Compound	Symmetry	System	Functional	Volume [Å³/atom]
Mn₂S₃	R3̄c, No. 167	under 1.5 GPa	GGA-PBEsol	14.3
Al₃As₃In₄P₄	R3m, No. 160	-	r²SCAN	24.5